According to r²SCAN+D3(BJ), HgI (space group Cmme) (remark: doubtful: it relaxed to a cell whose proportions differ from the given one's by over 8%) has a density of states within about 0.2 eV of the Fermi level of 0.843 states/eV per atom and a mean Fermi velocity of 3.022 10⁵ m/s.

According to r2SCAN, LaTeO (space group I4/mmm) (remark: without LO-TO splitting) has a top optical phonon of 395 cm⁻¹.

According to PBEsol, Ir4PdAuZn6 (space group I4/mmm) (-1% [001] uniaxial strain) has a volume of 13.7 Å³ per atom.

At the PBEsol level, Rh2Co3Ni (space group C2/m) (uniaxial strain ∥ [001]: +2%, transverse dimensions constant) (remark: without LO-TO splitting) shows a top optical phonon of 266 cm⁻¹.